Calculated properties

| crystal | symmetry | system | functional | result | measured |
|---|---|---|---|---|---|
| MgCdZn2O4 | P3m1 | neutral Mg-on-Zn antisite (site 2 of 2), 32-atom cell | DFT (PBEsol) | average outward displacement of the defect's nearest neighbors 0.001 Å; maximum displacement of a host atom from its unrelaxed position 0.025 Å | - |
| β-RuP4 | P-1 | (001) surface, 18.6 Å film | HSE06@PBE | calculated energy gap 1.13 eV | bulk RuP4 (h, triclinic, P-1): band gap = 0.64 eV (powder, 400 to 550 K, thermal gap, twice the resistivity activation energy, resistivity vs temperature) |
| CdCl2-type Br$_{2}$Cd | - | sheet, 2 layers | PBE+D3(BJ) | calculated energy gap 3.06 eV | bulk Br2Cd (R-3m): band gap = 4.5 eV |
| alpha-CNb$_{2}$ | Pnma | (100) slab, 21.7 Å film | optB88-vdW | mean density of states in a window of roughly ±0.2 eV centred on E$_{F}$ 0.547 states/eV per atom | - |